| Compound | Theory | Volume [Å³/atom] |
|---|---|---|
| pyrite-type MgO$_{2}$ | r²SCAN | 9.4 |